{"formula": "amorphous SiO2 bearing 4.1 Si-CH3 per nm², with adsorbed ZrCl4", "case": "coverage 0.69 per nm², intact", "xc": "r2SCAN+rVV10", "remark": "one small patch, and a learned potential made the glass; at best metastable, as a reacted form is lower in r2SCAN+rVV10", "net Bader charge of the adsorbate [e]": -0.06, "adsorption-induced change in vacuum level, ΔE_vac [eV]": 1.04}
{"formula": "low-density amorphous InGaZnO4 (4.75 g/cm³)", "case": "Ga atom (bonded to 4 O; 3.32 Å from the defect) at interstitial H (charge +1; as a hydroxyl; nearest metals Ga at 2.4 Å, In at 2.6 Å, Zn at 2.8 Å, Ga at 3.2 Å and Zn at 3.3 Å)", "xc": "DFT-r2SCAN", "remark": "not checked against measurements; a learned potential made the glass; without the cell's charged background, about 0.2 eV higher per unit of positive charge; with the core hole its sign may differ", "Ga 1s BE shift (initial state only) vs. mean Ga BE of the defect-free film [eV]": 0.35, "change in the atom's initial-state Ga 1s binding energy on introducing the defect [eV]": 0.37}